Simulation summary

- F₆NaRb₂Tl (Fm-3m), Sn-on-Tl substitution (Sn_Tl), on 1 of 4 sublattice sites: r2SCAN meta-GGA calculated widest band gap in the vicinity of the Fermi level 4.072 eV, calculated gap between the highest occupied and lowest unoccupied levels 0.000 eV
- SrSc2O4 (Cmcm), Pb substituting for Sc, 1 in 12: DFT (PBEsol) (remark: doubtful: the moment doesn't fit the electron count, so bands are partly filled on this k-mesh) calculated widest band gap in the vicinity of the Fermi level 1.274 eV, calculated gap between the highest occupied and lowest unoccupied levels 0.000 eV
- Hf4S3Se4Te (Pm), neutral S vacancy (site 2 of 3), 24-atom cell: r2SCANh (remark: doubtful: the moment doesn't fit the electron count, so bands are partly filled on this k-mesh) calculated widest band gap in the vicinity of the Fermi level 0.210 eV, calculated gap between the highest occupied and lowest unoccupied levels 0.000 eV, total spin moment per cell 1 Bohr magnetons, largest local spin magnetic moment μ_spin 0.179 Bohr magnetons
- Ba₄IrO₆ (R-3c), K-on-Ba substitution (K_Ba) (8-fold site), on 1 of 16 sublattice sites: HSE06 hybrid DFT calculated widest band gap in the vicinity of the Fermi level 1.270 eV, calculated gap between the highest occupied and lowest unoccupied levels 0.126 eV, total spin moment per cell 5 Bohr magnetons, largest local spin magnetic moment μ_spin 0.797 Bohr magnetons
- Bi₂Ge₃O₉ (P6₃/m), Ag-on-Bi substitution (Ag_Bi), on 1 of 4 sublattice sites: WC calculated widest band gap in the vicinity of the Fermi level 2.932 eV, calculated gap between the highest occupied and lowest unoccupied levels 0.298 eV
- S₂Th (Fm-3m), neutral S vacancy defect (Vac_S), 48-site supercell: N12 calculated widest band gap in the vicinity of the Fermi level 2.219 eV, calculated gap between the highest occupied and lowest unoccupied levels 0.269 eV
- Cd₃SeTe₃Zn (Pm), neutral Zn vacancy defect (Vac_Zn), 32-site supercell: HSE06 hybrid DFT calculated widest band gap in the vicinity of the Fermi level 1.521 eV, calculated gap between the highest occupied and lowest unoccupied levels 0.000 eV
- Al₅AsP₃Sb (R3m), Ge-on-P substitution (Ge_P) (site 2 of 3), on 1 of 12 sublattice sites: SOGGA (remark: doubtful: the moment doesn't fit the electron count, so bands are partly filled on this k-mesh) calculated widest band gap in the vicinity of the Fermi level 0.267 eV, calculated gap between the highest occupied and lowest unoccupied levels 0.000 eV
- Cd₅HgS₄Se₂ (P3m1): HSE06 hybrid DFT calculated widest band gap in the vicinity of the Fermi level 1.296 eV, calculated gap between the highest occupied and lowest unoccupied levels 1.296 eV
- Al₂In₃N₈Sc₃ (P3m1): B3LYP calculated widest band gap in the vicinity of the Fermi level 3.238 eV, calculated gap between the highest occupied and lowest unoccupied levels 3.238 eV
- scrutinyite (O₂Pb), Mg-on-Pb substitution (Mg_Pb), 25% Mg substitution: AM05 calculated widest band gap in the vicinity of the Fermi level 0.363 eV, calculated gap between the highest occupied and lowest unoccupied levels 0.000 eV; vs lab value: undoped O2Pb (β, P42/mnm): optical gap = 1.7 eV
- CdCu₂S₄Si (Pmn2₁), vanadium-on-Cd substitution, on 1 of 4 sublattice sites: r2SCAN+D3(BJ)-ATM calculated widest band gap in the vicinity of the Fermi level 0.997 eV, calculated gap between the highest occupied and lowest unoccupied levels 0.997 eV; vs lab value: undoped CdCu2S4Si (orthorhombic, Pmn21): band gap = 2.45 eV